Simulation summary

Compound & Case & Functional & Remark & Transition level above valence band of In0.5Ga0.5As (+1/0) [eV] & Transition level above valence band of In0.5Ga0.5As (0/-1) [eV] \\
\hline
a Ga vacancy with added H near the interface of Al2O3 on As-terminated In0.5Ga0.5As(001) & 5.4 Å into the In0.5Ga0.5As from interface 1, the upper As-terminated (001) face of In0.5Ga0.5As against Al2O3 & TASK & one site in one model; a metastable level in HSE06; includes a wider rearrangement of the stack; the same calculation in HSE06 missed its lab check & 0.00 & 0.00 \\